Simulation summary

When rhombohedral CaCdPH in R-3m, no. 166 is calculated with rev-vdW-DF2 (remark: without LO-TO splitting), the maximum zone-center phonon frequency (no LO-TO splitting) is 1174 cm⁻¹.